Calculated properties

Within PBE, RbMg2Sb2H [P3m1] is found to have a mass per unit volume of 3.44 g/cm^3, a decomposition energy (negative if stable) of 88 meV/atom and a cohesive energy Ec of 2.23 eV atom⁻¹.

LaNi₂GeP [I4mm] was studied in phonons alone in PBEsol, at 300 K, where its electron λ_mfp(300 K) equals 6.4 nm.